Calculated properties

orthorhombic Sr$_2$SnCl$_6$ in Immm / r2SCAN+rVV10 / mass density: 3.39 g/cm3 / energy above the convex hull of competing phases: 28 meV per atom / cohesive energy E$_c$: 4.02 eV atom⁻¹
KMnAs in P4/nmm / r2SCAN / mass density: 3.78 g/cm3 / energy above the convex hull of competing phases: -154 meV per atom / cohesive energy E$_c$: 3.01 eV atom⁻¹
rhombohedral Na$_2$MgGaF$_6$ in R-3 / r2SCAN+U / mass density: 3.40 g/cm3 / energy above the convex hull of competing phases: 232 meV per atom
monoclinic ruthenium tetraphosphide in P2$_1$/c / r2SCAN / mass density: 4.75 g/cm3 / energy above the convex hull of competing phases: 7 meV per atom / cohesive energy E$_c$: 4.49 eV atom⁻¹; vs measured: RuP4 (r (CdP4 type), P21/c): density 4.86 g/cm³ (298 K, X-ray density)
triclinic LiClO$_4$·H$_2$O in P1 / r2SCAN+rVV10 / mass density: 1.99 g/cm3 / energy above the convex hull of competing phases: 62 meV per atom / cohesive energy E$_c$: 3.24 eV atom⁻¹
tetragonal Tl$_2$CdSnTe$_4$ in I-42m / r2SCAN / mass density: 7.03 g/cm3 / energy above the convex hull of competing phases: -8 meV per atom / cohesive energy E$_c$: 2.59 eV atom⁻¹
orthorhombic Mg$_2$PN$_3$ in Cmc2$_1$ / PBE / mass density: 3.04 g/cm3 / energy above the convex hull of competing phases: -390 meV per atom / cohesive energy E$_c$: 4.63 eV atom⁻¹
cubic RbTlCl$_2$ in Fm-3m / r2SCAN / mass density: 5.11 g/cm3 / energy above the convex hull of competing phases: 15 meV per atom / cohesive energy E$_c$: 3.04 eV atom⁻¹
monoclinic ordered Sr$_{0.5}$Ca$_{0.5}$Br$_2$ in P2/c / optB86b-vdW / mass density: 3.60 g/cm3 / energy above the convex hull of competing phases: 30 meV per atom
tetragonal ZnSi$_3$C$_2$N$_2$ in P-4m2 / r2SCAN / mass density: 4.08 g/cm3 / energy above the convex hull of competing phases: 104 meV per atom / cohesive energy E$_c$: 5.61 eV atom⁻¹
monoclinic CuF$_2$·2H$_2$O in C2/m / r2SCAN+rVV10 / mass density: 3.15 g/cm3 / energy above the convex hull of competing phases: -6 meV per atom / cohesive energy E$_c$: 3.68 eV atom⁻¹; vs measured: density 2.93 g/cm³ (298 K, direct density measurement)
orthorhombic Ca$_7$LaRu in Cmcm / r2SCAN / mass density: 2.46 g/cm3 / energy above the convex hull of competing phases: 2 meV per atom / cohesive energy E$_c$: 2.82 eV atom⁻¹ / DOS at E$_F$: 0.92 per eV per atom
Na2Se3 in Cmc21 / r2SCAN+rVV10 / mass density: 3.90 g/cm3 / cohesive energy E$_c$: 2.85 eV atom⁻¹
orthorhombic titanium(III) oxyfluoride in Cmmm / r2SCAN+rVV10 / mass density: 4.01 g/cm3 / energy above the convex hull of competing phases: 79 meV per atom / cohesive energy E$_c$: 6.24 eV atom⁻¹; vs measured: TiOF (rutile, P42/mnm): density 4.22 g/cm³ (X-ray density, X-ray cell)
trigonal RbSnIO$_6$ in P312 / PBE / mass density: 4.40 g/cm3 / energy above the convex hull of competing phases: 34 meV per atom / cohesive energy E$_c$: 3.68 eV atom⁻¹
MnSnO4 in Cmmm / r2SCAN+U / mass density: 6.15 g/cm3
Ni(NH3)2I2 in C2/m / r2SCAN+rVV10 / mass density: 3.88 g/cm3 / cohesive energy E$_c$: 3.30 eV atom⁻¹
CsCuNiF6 in Imma / r2SCAN+U / mass density: 4.63 g/cm3 / DOS at E$_F$: 0.08 per eV per atom
LuPtAl2 in Cmcm / PBE / mass density: 9.53 g/cm3 / energy above the convex hull of competing phases: -24 meV per atom / cohesive energy E$_c$: 5.12 eV atom⁻¹ / DOS at E$_F$: 0.36 per eV per atom
δ-tantalum oxynitride / r2SCAN / mass density: 8.93 g/cm3 / energy above the convex hull of competing phases: 75 meV per atom / cohesive energy E$_c$: 7.27 eV atom⁻¹
hexagonal ordered Rb$_{0.5}$K$_{0.5}$Te in P-62m / r2SCAN+rVV10 / mass density: 3.55 g/cm3 / energy above the convex hull of competing phases: 28 meV per atom / cohesive energy E$_c$: 2.69 eV atom⁻¹
Heusler Co$_2$HfSn in Fm-3m / r2SCAN / mass density: 11.45 g/cm3 / energy above the convex hull of competing phases: -61 meV per atom / cohesive energy E$_c$: 5.16 eV atom⁻¹ / DOS at E$_F$: 0.18 per eV per atom; vs measured: density 11.56 g/cm³ (AlCu2Mn type, X-ray density)
triclinic As$_4$S$_7$ in P-1 / r2SCAN+D4 / mass density: 2.87 g/cm3 / energy above the convex hull of competing phases: 165 meV per atom
tetragonal Y$_2$CuO$_4$ in I4/mmm / r2SCAN / mass density: 5.90 g/cm3 / energy above the convex hull of competing phases: 28 meV per atom / cohesive energy E$_c$: 6.31 eV atom⁻¹
tetragonal TaIr$_5$P in P4/mmm / r2SCAN / mass density: 19.02 g/cm3 / energy above the convex hull of competing phases: -5 meV per atom / cohesive energy E$_c$: 7.35 eV atom⁻¹ / DOS at E$_F$: 0.39 per eV per atom
GdPdN in P4/nmm / PBE / mass density: 9.72 g/cm3 / energy above the convex hull of competing phases: 123 meV per atom / cohesive energy E$_c$: 5.17 eV atom⁻¹ / DOS at E$_F$: 0.44 per eV per atom
tetragonal BaTlPb$_2$ in P4/mmm / r2SCAN / mass density: 9.42 g/cm3 / energy above the convex hull of competing phases: 73 meV per atom / cohesive energy E$_c$: 2.85 eV atom⁻¹ / DOS at E$_F$: 0.63 per eV per atom
Heusler Au$_2$TiIn / PBEsol / mass density: 13.09 g/cm3 / DOS at E$_F$: 0.51 per eV per atom
trigonal manganese(II) perrhenate in P-3m1 / r2SCAN+U / mass density: 4.92 g/cm3 / energy above the convex hull of competing phases: -94 meV per atom; vs measured: MnRe2O8 (phase not stated): density 5.12 g/cm³
orthorhombic perovskite calcium zirconium sulfide / r2SCAN / mass density: 3.39 g/cm3 / energy above the convex hull of competing phases: 29 meV per atom / cohesive energy E$_c$: 5.36 eV atom⁻¹
Na2HgPdF6 in P21/c / r2SCAN / mass density: 5.56 g/cm3 / energy above the convex hull of competing phases: 44 meV per atom / cohesive energy E$_c$: 3.28 eV atom⁻¹
rhombohedral Li$_{17}$Sr$_2$ in R-3m / PBEsol / mass density: 1.06 g/cm3 / DOS at E$_F$: 0.60 per eV per atom